DFT results

With RPBE on rescaled r2SCAN geometries, we obtain for cleavage fracture on (110) planes in CoSi2 [#225] (CaF2 prototype, layer spacing at the cut 1.88 Å, each side ending in a mixed Co/Si plane) (remark: not checked against measurements) a relaxed W_sep (1×1 cell, total for the two surfaces) of 3.09 J/m2, an unrelaxed work of separation (both surfaces combined) of 3.14 J/m2 and a maximum traction under rigid separation (estimated at the r2SCAN peak-traction opening) of 26.3 GPa.